{"formula": "ordered GaSb0.25As0.75", "sg": "P-43m", "xc": "PET-OMat-S (machine-learned potential)", "energy of mixing from GaAs and GaSb in the F-43m structure [meV/atom]": 22.62}